MACE-MPA-0 (machine-learned potential) gives TaW5N6 (space group P3m1) (remark: without LO-TO splitting) a top optical phonon of 502 cm-1.
GGA-PBEsol predicts that tetragonal LaFeSi (space group P4/nmm, no. 129) (at 5 GPa) has a volume of 18.0 Å³/atom.